Computed values

According to SevenNet-l3i5 (machine-learned potential), trigonal Bi2CN2O2 (space group P-3m1, #164) has a formation energy of -0.51 eV per atom.
At the SevenNet-0 (machine-learned potential) level, orthorhombic Ag2CaSiS4 (space group Pmn21, #31) (+3% (001) biaxial strain, out-of-plane dimension fixed) shows an energy relative to the unstrained structure of 13.62 meV/atom and a ⟨σ_∥⟩ (tension positive) of 2.872 GPa.